Simulation summary

Q: What does DFT-PBEsol give for tetragonal Al<sub>3</sub>AsSb<sub>2</sub> (space group I-4m2, no. 119)?
A: The elastic tensor component C<sub>13</sub> is 44.39 GPa, the elastic tensor component C<sub>33</sub> is 86.29 GPa and the elastic tensor component C<sub>44</sub> is 39.67 GPa.

Q: What does PET-OMAD-S (machine-learned potential) give for monoclinic CoNiB<sub>2</sub> (space group P2<sub>1</sub>/m, no. 11) (-0.8% uniaxial strain along [001])?
A: The volume is 8 Å^3/atom.

Task: estimate the HSE06@PBE result for In3GaTe4 (space group Pm).
Answer: theoretical band gap 0.8 eV

Task: estimate the HSE06@PBE result for rhombohedral Li<sub>2</sub>NbBiO<sub>6</sub> (space group R-3, no. 148) (+2.4% biaxial strain in the (0001) plane).
Answer: theoretical minimum direct band gap 3.126 eV

Q: What does SevenNet-0 (machine-learned potential) give for orthorhombic MoWO<sub>5</sub> (space group Amm2, no. 38)?
A: The volume is 14 Å^3/atom.

Task: estimate the DFT-r2SCAN result for monoclinic W<sub>3</sub>MoGeSi<sub>7</sub> (space group Cm, no. 8) (+2.4% biaxial strain in the (001) plane, other dimensions held) (remark: doubtful).
Answer: total energy per atom referenced to zero strain 26.52 meV per atom

Q: What does DFT-r2SCAN give for orthorhombic ordered Ge<sub>1.5</sub>Si<sub>1.5</sub>N<sub>4</sub> (space group Imm2, no. 44) (+3% biaxial strain in the (001) plane)?
A: The lattice parameter along the a axis is 5.801 Å, the lattice parameter b is 5.826 Å, the cell length c is 7.800 Å, the density ρ is 5.218 g cm⁻³, the nearest-neighbor distance averaged over all atoms is 1.865 Å and the shortest bond length from N to its first coordination sphere is 1.812 Å.

Q: What does MACE-MPA-0 (machine-learned potential) give for TiAg3 (space group Pm-3m) (remark: without LO-TO splitting)?
A: The highest Γ-point phonon frequency is 142 cm-1.

Task: estimate the DFT (LDA) result for rock-salt SnTe.
Answer: bulk modulus B 51 GPa
In experiments on it, the bulk modulus is 43.3 GPa (cubic, single crystal, 250 K, from single-crystal elastic constants).

Task: estimate the LDA (VWN) result for tetragonal MgLa<sub>2</sub>O<sub>4</sub> (space group I4/mmm, no. 139) (-0.8% biaxial strain in the (001) plane).
Answer: theoretical minimum direct band gap 2.412 eV

Task: estimate the DFT-PBE result for rhombohedral ordered Sc<sub>0.5</sub>In<sub>0.5</sub>N (space group R-3m, no. 166) (at 4 GPa).
Answer: volume 12 Å^3/atom

Task: estimate the DFT-PBEsol result for InAl5As6 (space group Pmm2).
Answer: volume 24 Å^3/atom

Task: estimate the PET-OMat-S (machine-learned potential) result for DyPtBi (space group F-43m) (-0.75% biaxial strain in the (001) plane).
Answer: volume 25 Å^3/atom

Task: estimate the DFT-PBE result for tetragonal IrPd<sub>2</sub>NiGe<sub>2</sub> (space group P-4m2, no. 115) (-0.8% uniaxial strain along [001]).
Answer: lattice parameter along the a axis 3.740 Å, cell length c 6.378 Å, density ρ 11.34 g cm⁻³, nearest-neighbor distance averaged over all atoms 2.444 Å, shortest bond length from Ge to its first coordination sphere 2.441 Å and distance from Ge to its farthest first-shell neighbor 2.755 Å

Task: estimate the SevenNet-0 (machine-learned potential) result for tetragonal PtCuAl<sub>2</sub> (space group P4/mmm, no. 123).
Answer: volume 14 Å^3/atom

Q: What does MACE-MPA-0 (machine-learned potential) give for CoPtNi2 (space group Pmmm)?
A: The volume is 12 Å^3/atom.